Simulation summary

compound; space group; system; method; result
Ca2MgAg4Zn3; P-4m2; -; PBEsol+D3(BJ); electronic density of states near the Fermi level (within about 0.2 eV) 0.435 states/eV per atom
V2IrNi2Si4; #156; -; rMS-RPBEl; "electronic density of states near the Fermi level (within about 0.2 eV) 0.419 states/eV per atom; near-E_F spin polarization 27.85 %; maximum site-projected spin moment 0.790 Bohr magnetons"
Mg2CdTe3; #139; -; DFT-r2SCAN; electronic density of states near the Fermi level (within about 0.2 eV) 0.084 states/eV per atom
Cu6Sn; #166; +2.25% biaxial strain in the (10-10) plane, other dimensions held; DFT (LDA); electronic density of states near the Fermi level (within about 0.2 eV) 0.298 states/eV per atom